Simulation summary

With r²SCAN, we obtain for tetragonal Al2Co3Fe [P4/mmm, tetragonal] a ΔHf of -0.42 eV/atom.
Calculations on tetragonal HgIn2Se4 (mercury indium selenide) [I-4, tetragonal] with r2SCAN+rVV10 yield a frequency of the lowest-lying optical mode of 43 cm-1 and an ω_max(Γ) with LO–TO splitting of 231 cm-1.
With r²SCAN, we obtain for tetragonal Ga2GeSe(102) [I-42d, tetragonal] a surface energy of 0.68 J m⁻².
Calculations on Cd2Sn2AsP3 [C2] with HSE yield a calculated electronic band gap of 0.97 eV.